[LAK with a full core hole on r2SCAN geometries] am-InGaZnO₄, O atom (neighbours Zn at 1.89 Å (which has 4 O), Ga at 1.97 Å (4 O), In at 2.37 Å (6 O), In at 2.37 Å (6 O); 1.89 Å from the defect) at an O vacancy (charge 0; the missing O was bonded to 1 In and 2 Ga; nearest metals Ga at 1.6 Å, Ga at 1.8 Å, In at 2.3 Å, Zn at 2.9 Å and Zn at 3.0 Å), smeared by 1 eV, energy axis anchored to the peak position measured for ZnO (remark: such values missed their lab check; a learned potential made the glass): O K-edge onset energy (σ = 0.25 Mb) = 531.19 eV, center of gravity of the O K-edge absorption from 528 to 548 eV = 538.38 eV, O K-edge NEXAFS peak position (1st of 3) = 533.5 eV, O K-edge XAS peak position (peak 2 of 3) = 536.9 eV, E_peak (O K-edge absorption, peak 3 of 3) = 540.1 eV